DFT results

According to r2SCAN, an O atom (bonded to 4 In; 3.14 Å from the defect) at an O vacancy holding one H (charge +1; as H on metal; the missing O was bonded to 3 In and 1 Zn; nearest metals Zn at 2.0 Å, In at 2.2 Å, In at 2.5 Å, In at 2.5 Å and In at 3.6 Å) in amorphous In-Ga-Zn oxide (In:Ga:Zn = 3:1:2) (remark: such values missed their lab check; a learned potential made the glass) has an oxygen-17 quadrupolar coupling C_Q of 2.55 MHz and an asymmetry ηQ of the quadrupole coupling tensor of 0.56.